Q: What does PET-OMat-S (machine-learned potential) give for TaNbC2 (P4/mmm, tetragonal)?
A: The Hill shear modulus is 167.2 GPa, the Hill-averaged Young's modulus is 423.3 GPa and the enthalpy of mixing ΔH_mix from the Fm-3m end members TaC and NbC is -2.469 meV/atom.

Q: What does GGA-PBE give for the (100) surface of TaVP2 (Imm2) (9.6 Å film)?
A: The density of states N(E) averaged over approximately EF ± 0.2 eV is 0.661 states/eV per atom.

Q: What does r²SCAN give for the (110) BC8 elemental silicon surface (9.3 Å film, hydrogen-capped)?
A: The E_vac − E_VBM is 4.67 eV.

Q: What does r²SCAN give for the (110) MnFe surface (Pm-3m, cubic) (5.9 Å film)?
A: The magnetization M is 2.42 Bohr magnetons per atom.

Q: What does optB88-vdW give for an atomically thin sheet of Bi2Sb2S3Te3 (C2/m, monoclinic) (2 layers)?
A: The CBM depth below vacuum is 5.02 eV.

Q: What does SCC-DFTB+LJ (tight binding) give for a neutral C vacancy in rhombohedral graphite (C) (R-3m) (32-atom cell) (remark: doubtful: the moment doesn't fit the electron count, so bands are partly filled on this k-mesh)?
A: The total magnetic moment per cell is 1.779 μ_B and the largest atomic spin magnetic moment is 0.419 μ_B.

Task: estimate the GGA-PBEsol result for SiSn (R-3m, rhombohedral).
Answer: theoretical Eg 0.00 eV

Task: estimate the AM05 result for the (001) Ni3Al4 surface (C2/m, monoclinic) (4.5 Å film).
Answer: density of states N(E) averaged over approximately EF ± 0.2 eV 0.598 states/eV per atom

Task: estimate the PBE+D4 result for lanthanum tritelluride (Cmcm, orthorhombic).
Answer: density of states N(E) averaged over approximately EF ± 0.2 eV 0.244 states/eV per atom

Q: What does PBE+D3(BJ) give for a sheet of CdI2-type MgI2 (P-3m1) (4 layers)?
A: The cleavage energy Ecl is 0.22 J/m^2.

Q: What does r²SCAN+D3(BJ) give for an atomically thin sheet of Hf2SSe3 (Pm, monoclinic) (2 layers)?
A: The reciprocal of the direction-averaged inverse hole effective mass is 0.210 m_0.

Q: What does GGA-PBEsol give for the (0001) Fe3Co2 surface (R-3m, rhombohedral) (12.3 Å film)?
A: The magnetization M is 2.29 Bohr magnetons per atom.

Task: estimate the MACE-MPA-0 (machine-learned potential) result for Ga5P3As2 (R3m, rhombohedral).
Answer: bulk modulus K 76 GPa

Q: What does GGA-PBE give for a neutral Li vacancy defect (VLi) in NaLiTa2O6 (R3, rhombohedral) (40-atom cell)?
A: The total magnetic moment per cell is 0.990 μ_B and the largest atomic spin magnetic moment is 0.081 μ_B.

Task: estimate the GGA-PBEsol result for Zr3ScB2C4 (Amm2, orthorhombic).
Answer: formation enthalpy -0.69 eV/atom

Task: estimate the PBE0 result for Al2PSb (Pmm2, orthorhombic).
Answer: theoretical largest Eg near the Fermi energy 1.531 eV and theoretical E_gap (HOMO-LUMO) 1.531 eV

Q: What does PBEsol+U give for a sheet of CuSnO2 (P4mm) (1 layer) (remark: doubtful)?
A: The density of states N(E) averaged over approximately EF ± 0.2 eV is 0.279 states/eV per atom.

Q: What does PBE+D3 give for an atomically thin sheet of epsilon-indium(II) selenide (P-6m2, hexagonal) (2 layers)?
A: The cleavage energy Ecl is 0.29 J/m^2.

Q: What does SevenNet-0+D3(BJ) (machine-learned potential) give for Sn substituting for Al in Al4As3P (P-43m) (1 in 16)?
A: The substitution energy is 0.89 eV.

Q: What does DFT-LDA give for an atomically thin sheet of Sb4S3Se3 (P2/m, monoclinic) (2 layers)?
A: The CBM effective mass is 0.13 m_0.

Q: What does GGA-PBEsol give for CdZn4Se3Te2 (R3m, rhombohedral)?
A: The formation enthalpy is -0.50 eV/atom.

Q: What does HSE06@PBE give for an atomically thin sheet of HfSnMoS6?
A: The CBM depth below vacuum is 5.19 eV.

Q: What does r²SCAN give for the (001) tetrapalladium sulfide surface (P-421c, tetragonal) (8.3 Å film) (remark: doubtful: it includes the strain energy of another functional's geometry)?
A: The surface formation energy is 1.38 J/m^2.

Task: estimate the GGA-PBEsol result for the (001) Hf3CN2 surface (Immm, orthorhombic) (4.8 Å film).
Answer: density of states N(E) averaged over approximately EF ± 0.2 eV 0.466 states/eV per atom